Calculated properties

Ca2TeO5 (C2/c) by HSE06 hybrid DFT -> theoretical band gap E_g 4.24 eV